Calculated properties

crystal  symmetry  case  theory  remark  result
gaseous 4-CF3C6H4NH2  -  name: 4-(trifluoromethyl)aniline  binary-encounter-Bethe (BEB) theory on Hartree-Fock orbitals with an ωB97M-V threshold  -  peak total electron-impact ionization cross section 17.6 Å²
wurtzite GaN  P63mc  interstitial F next to interstitial H, charge +1, spin 1/2, about C1 symmetry, nucleus: Ga with 4 N at 1.90 to 1.94 Å, 1.9 Å from the atom with the most spin  HSE06  a lower, rearranged state exists  quadrupole coupling eQVzz/h of ⁶⁹Ga 28.7 MHz; field-gradient asymmetry η 0.04; net spin on the atom (in its Voronoi cell) -0.003 electrons; net s spin on the atom (in its PAW sphere) -0.005 electrons; net p spin on the atom (in its PAW sphere) -0.011 electrons; net d spin on the atom (in its PAW sphere) 0.010 electrons
V_O defect in amorphous In-Ga-Zn oxide, In/Ga/Zn = 1/4/1  -  mean for oxygen sites bound to 3 Ga  r2SCAN  a learned potential made the glass; not checked against measurements  energy relative to the average O site (charge +2) 0.16 eV
wurtzite AlN with In on 16.7% of the cation sites  -  (0001) film at -2% biaxial strain, one quasi-random Al40In8N48 cell, lowest unconstrained path found for polarization reversal in 48 formula units  r2SCAN+rVV10  not checked against measurements  switching barrier 107.5 meV per formula unit
lone Ru adatom at a square-microfaceted A step on Ir(111)  -  -  transition-state theory on PBEsol with r2SCAN+rVV10's prefactor  the same calculation in r2SCAN+rVV10 missed its lab check on barriers; functionals disagree on its spin; the prefactor is assumed, and may be tenfold off  rate per path of descending the step by exchange (25 °C) 99 s⁻¹; rate per path of descending the step by exchange (100 °C) 12000 s⁻¹; rate per path of descending the step by exchange (250 °C) 2.9e+06 s⁻¹; rate per path of descending the step by exchange (400 °C) 6e+07 s⁻¹
β-Si3N4 (0001) facet functionalized with OH at 6.0/nm² and NH at 6.0/nm²  -  C atom (in C3H9Si; bonded to 3 H and Si; one of 3 alike) of the adsorbed product of the step O-H* + SiMe3(NMe2) → O-SiMe3* + HNMe2, surface coverage 0.67 nm⁻²  r2SCAN ΔSCF on r2SCAN+rVV10 geometries  its lab check passed, but had no case like this; the surface is metastable, as it has a lower form; the product may have lower forms  core-level C 1s binding energy (from the vacuum level of the adsorbate-free surface, calibrated to one measured line) 289.65 eV
wurtzite GaN with Ca on 8.33% of the cation sites and Zr on 8.33% of the cation sites  -  (0001) film at 0% biaxial strain, one quasi-random Ga40Ca4Zr4N48 cell  r2SCAN+rVV10  -  mean Born effective charge of N (perpendicular to c) -2.73 e; mean Born effective charge of N (along c) -2.89 e
gaseous Hf(OMe)2⁻  -  doublet, anion of: dimethoxohafnium  ωB97X-D3(BJ)  -  Hf-O distance (center to ligand) 1.980 Å; O-Hf-O angle 180 degrees
surface reaction Ti(CH3)Cl3* + AlCl2* → Ti(CH3)Cl2* + AlCl3* on the Al-terminated γ-TiAl(110) surface  -  -  rev-vdW-DF2  this method puts whole depositions too far uphill  reaction energy (each species adsorbed separately) 0.32 eV
CH2NH on the (111) surface of molybdenum  -  -  rev-vdW-DF2  -  shortest bond from adsorbate C to surface Mo 2.34 Å; shortest bond from adsorbate N to surface Mo 2.14 Å; longest C-H bond length within the adsorbate 1.11 Å; C-N bond length within the adsorbate 1.45 Å; N-H bond length within the adsorbate 1.02 Å
Ge  #194  V on Ge's site at the I3 (T2) stacking fault on (0001), net charge +1 e  r2SCAN  not checked against measurements; the charge may not stay on the guest  segregation energy (on the site nearest the fault plane, negative if bound) 0.064 eV; segregation energy (on the lowest site near the fault, negative if bound) 0.032 eV
CuAl  #12  Mg on the Al site (Mg_Al), 2d Wyckoff site of Al, cell setting with β = 125°  r2SCAN + defect scattering theory  not checked against measurements  residual resistivity in the dilute limit (averaged over directions) 2.01 μΩ cm per at.%; residual resistivity in the dilute limit (along a) 2.54 μΩ cm per at.%; residual resistivity in the dilute limit (along b) 1.50 μΩ cm per at.%; residual resistivity in the dilute limit (along c) 2.00 μΩ cm per at.%
homogeneous gas reaction of MoOCl3 with CO yielding MoCl3 and CO2 by transfer of an oxygen atom  -  -  r2SCAN-D4//ωB97X-D3(BJ)  the same calculation in ωB97M-V missed its lab check on activation energies  activation enthalpy at 298 K (from separated reactants, doublet path) 93.7 kJ/mol
gas-phase dissociative ionization e⁻ + ZrMeF → ZrMe + F⁺ + 2 e⁻  -  -  CCSD(T)//ωB97X-D3(BJ)  not checked against measurements; a ground state's spin is unsure; spin-contaminated  thermochemical threshold energy at 0 K 23.94 eV
SiO2 on Si(001) under 1.5% biaxial tension  -  O atom (bonded to 2 Si at 1.61 to 1.62 Å with an angle of 156°; 3.7 Å from the defect's centre; 2.1 Å into the amorphous SiO2 from the interface) at a Si dangling bond (backed by three Si) (charge 0; spin moment 1 μB; 0.9 Å into the Si from the interface) in a stack  r2SCAN ΔSCF on HSE06 geometries  atoms' shifts narrowly missed their lab check; one small model of the interface; the mean of any spin-split line  core-level O 1s binding-energy shift (relative to the same atom without the defect) 0.02 eV
HiPr-amd adsorbed on Al/Co-terminated CoAl(110)  -  HiPr-amd: N,N'-diisopropylacetamidine  rev-vdW-DF2  this method missed its lab check; the program warned about an electronic state  adsorption energy (negative if bound) -1.67 eV; formation energy (against CH4(g), NH3(g) and H2(g)) 5.02 eV